Calculated properties

Calculations on Hg4Te3Se (space group P-43m) with PBE+D3(BJ) yield a ΔH$_{mix}$ relative to HgTe (F-43m) and HgSe (F-43m) of 7.336 meV atom⁻¹. Calculations on Hg$_2$TeSe (space group P-4m2, no. 115) with PBE+D3(BJ) yield a ΔH$_{mix}$ relative to HgTe (F-43m) and HgSe (F-43m) of 9.681 meV atom⁻¹.